| Crystal | System | Method | Maximum restoring force on the N atom [eV/Å] | Upward displacement of the N atom at maximum force [Å] | θ_exit (from the surface normal, as the N comes clear) [deg] | Surface-parallel component of the N kinetic energy at escape [eV] | Slab kinetic energy as the N atom clears the surface [eV] | max atomic displacement (slab atoms, at the time of N escape) [Å] |
|---|---|---|---|---|---|---|---|---|
| pristine GaN(101̄0) | recoil ejection of N from the surface, single trajectory, topmost N bonded to 3 Ga atoms of the slab and given 8.135 eV of kinetic energy along the outward normal, 0.99 nm² supercell, T = 0 K | r2SCAN molecular dynamics | 5.65 | 1.07 | 51 | 0.57 | 0.40 | 0.69 |